First-principles data

BaPdS2 [Cmcm]; r²SCAN; r2SCAN Boltzmann-transport lattice thermal conductivity κ_l along the best-conducting direction at 300 K 2.32 W/mK; relative increase in r²SCAN κ_lat at T = 300 K on removing phonon-isotope scattering 1.0 %